Computed values

Task: estimate the DFT (r2SCAN) result for the (100) surface of InMnF3 [C2/m] (21.6 Å film) (remark: not the ground state).
Answer: largest spin moment on one atom 4.358 μB

Q: What does hybrid DFT (HSE06) give for the (010) facet of orthorhombic Sr2GdO4 [Pbam] (15.1 Å film)?
A: The largest spin moment on one atom is 6.822 μB.

Task: estimate the hybrid DFT (HSE06) result for a neutral O vacancy (next to 1 Mo) in TiV2MoO10 [P4] (28-atom cell) (remark: doubtful: differences from other cells or methods may come from unequal k-meshes, smearings or other settings).
Answer: largest spin moment on one atom 1.017 μB

Q: What does DFT (r2SCAN) give for tetragonal Tl2MnSnTe4 [I-42m] (remark: not the ground state)?
A: The largest spin moment on one atom is 4.532 μB.

Task: estimate the HSE03 result for a freestanding sheet of tetragonal FeMoO4Cl [P4/nmm] (1 layer) (remark: not the ground state).
Answer: largest spin moment on one atom 4.128 μB

Q: What does r²SCAN-L give for Ga4VO8 [C2/m]?
A: The largest spin moment on one atom is 0.985 μB.

Task: estimate the BEEF-vdW result for LaMnO3 [Pnma].
Answer: largest spin moment on one atom 3.661 μB
In experiments on it, the ordered moment is 3.7 μB (orthorhombic, for Mn, 4.2 K).

Task: estimate the SOGGA result for the (100) surface of MnTiO3 [Pnma] (10.6 Å film) (remark: not the ground state).
Answer: largest spin moment on one atom 4.377 μB

Q: What does r²SCAN+rVV10 give for the (001) facet of monoclinic Na2Li2IrO4 [C2/m] (6.0 Å film)?
A: The largest spin moment on one atom is 0.538 μB.

Q: What does hybrid DFT (HSE06) give for the (11-20) surface of HCoOCl [P63mc] (6.6 Å film)?
A: The largest spin moment on one atom is 2.651 μB.

Q: What does DFT (r2SCAN) give for tetragonal BaMnFeAs2 [I-4m2]?
A: The largest spin moment on one atom is 3.886 μB.

Task: estimate the DFT (r2SCAN) result for Fe5BrO8 [Pmm2] (far pair).
Answer: largest spin moment on one atom 4.005 μB

Task: estimate the DFT (PBEsol) result for the (110) facet of cubic Cs2RuCl6 [Fm-3m] (14.3 Å film).
Answer: largest spin moment on one atom 1.346 μB

Task: estimate the DFT (r2SCAN) result for monoclinic MgSnFeF6 [C2].
Answer: largest spin moment on one atom 3.517 μB

Task: estimate the DFT (r2SCAN) result for the (001) facet of scheelite CeNbO4 (11.2 Å film).
Answer: largest spin moment on one atom 0.973 μB

Task: estimate the BEEF-vdW result for tetragonal Cs2RhF4Cl2 [I4/mmm].
Answer: largest spin moment on one atom 0.722 μB